{"compound": "YGaScInN4", "space_group": "Pmm2", "method": "RPBE", "remark": "doubtful: it includes the strain energy of another functional's geometry", "energy of mixing from Y2ScInN4 and Ga2ScInN4 in the Pmmm structure [meV/atom]": -13.73}